Rb2Cd2OSe2 (space group C2/m); r2SCAN+D4; calculated band gap: 1.87 eV